Task: estimate the harmonic transition-state theory on RPBE//rev-vdW-DF2 result for HCOOH* → HCO* + OH* on the Mo(110) surface with 2.3 (EtCp) nm⁻² preadsorbed (1.75 nm² cell) (remark: any barrier to entering the layer is left out).
Answer: log10 of the reactive sticking coefficient at 300 °C, neglecting site blocking by the layer -9.5

Q: What does harmonic transition-state theory on RPBE//rev-vdW-DF2 give for the reaction RhCp(CO)2* → RhCp(CO)* + CO* on Rh(211) precovered with 7.9 NH per nm² (1.78 nm² cell) (remark: the barrier may be too high, as the path starts above the reactants' lowest state; may be too fast, as any rise to the separated fragments isn't counted)?
A: The log10 of the reactive sticking coefficient at 300 °C, neglecting site blocking by the layer is -12.4.

Task: estimate the harmonic transition-state theory on RPBE//rev-vdW-DF2 result for the reaction Ru(CH3)Cp(CO)2* → Ru(CH2)Cp(CO)2* + H* on Ru(0001) precovered with 7.5 CO per nm² (1.59 nm² cell) (remark: may be too fast, as any rise to the separated fragments isn't counted).
Answer: log10 of the reactive sticking coefficient at 300 °C, neglecting site blocking by the layer -23.3

Q: What does harmonic transition-state theory on RPBE//rev-vdW-DF2 give for the reaction CH3OH* → CH3O* + H* on Ir(111) precovered with 2.5 Me-amd per nm² (1.61 nm² cell, Me-amd: N,N'-dimethylacetamidinate) (remark: any barrier to entering the layer is left out)?
A: The log10 of the reactive sticking coefficient at 300 °C, neglecting site blocking by the layer is -10.7.